Computed values

We ran r2SCAN+rVV10 with HSE06 band edges on monolayer BiOCl on an Ag (110) electrode (remark: this method failed a lab check: a barrier's change between two contacts, against spectra) and found that its p-type barrier height is 3.95 eV. When Sr3Al2P4 (C2/c) is calculated with r2SCAN+rVV10, the interfacial adhesion work W_adh with Ag(001) at the r²SCAN+rVV10 level is 1.03 J/m², the interfacial energy γ with the silver (001) surface calculated using r2SCAN+rVV10 is 0.93 J/m² and the ratio of work of adhesion to work of cohesion for the interface with Ag(001) (DFT, r2SCAN+rVV10) is 0.41.